DFT results

* Re solute atom at the Σ9 (114) symmetric tilt grain boundary about the [1-10] axis in body-centred cubic W, one solute per 0.85 nm² of boundary area: DFT-r2SCAN (remark: not checked against measurements) E(solute at its most stable site on either fracture surface) − E(solute on a substitutional site in bulk W) -0.42 eV